hybrid DFT (HSE06) run on Cu2ZnGeTe3S (space group No. 8) finished: volume = 25.1 Å³/atom
DFT (r2SCAN) run on BaMoF6 (space group No. 166) finished: volume = 14.9 Å³/atom
PET-OMat-S (machine-learned potential) run on PtCuZn (space group No. 107) finished: volume = 13.7 Å³/atom
r²SCAN+rVV10 run on LaMgNi2Ga2 (space group P-3m1) finished: volume = 17.8 Å³/atom